When decomposition of adsorbed CHCHCHCCH to adsorbed CHCHCCH and adsorbed CH on Al-terminated θ-CuAl2(001) is calculated with optB88-vdW//rev-vdW-DF2 (remark: the same calculation in rev-vdW-DF2 missed its lab check), the forward activation barrier from the adsorbed reactant is 1.23 eV. When the reaction O(g) → O(surface) on O-modified Cl:Si0.5Ge0.5(100)-(2×1) (3.3 O adsorbed per nm², initially one Cl per dimer atom) (1.23 nm² cell) is calculated with RPBE//r²SCAN+rVV10 (remark: r2SCAN+rVV10 missed its lab check on metals; a rebuilt layer, which a real surface needn't reach; one random arrangement of the alloy), the mean differential reaction energy over the range from zero to this coverage is -5.99 eV. When CH3CH2C(O)CHCHCHCH_ads on molybdenum (110) is calculated with optB88-vdW//rev-vdW-DF2 (remark: the same calculation in rev-vdW-DF2 missed its lab check), the reaction energy to form it from the gases CH4, H2O and H2 is 3.89 eV. We ran DFT-r2SCAN on an extra Co atom in amorphous HfSiO4 (charge 0, mean over cells) (remark: a learned potential made the glass; charge or spin leaves the guest in some cells; an electronic state is unsure) and found that its Bader net charge qB of Co at the top of the migration barrier is 0.79 e, its total magnetisation at the diffusion saddle point is 1 μB, its Co nearest-neighbor distance at the top of the migration barrier is 1.97 Å and its strain energy of the glass at the transition state of migration is 1.65 eV.